According to RPBE, interfacial Al in the Ru(0001)/Ti-TiN(111) coincidence interface (Ti-terminated TiN) (solute coverage 1 atom per 1.01 nm², 16:13 coincidence cell, 13.9° rotation, TiN strained 0.3% and 0.3%) (remark: the same calculation in r2SCAN missed its lab check; an idealized interface, with no sites tried inside the TiN; the conductor would break within itself first) has a free-surface minus interface segregation energy per solute atom (Rice-Wang, negative = embrittling), with the solute on the Ru fracture surface of -0.65 eV.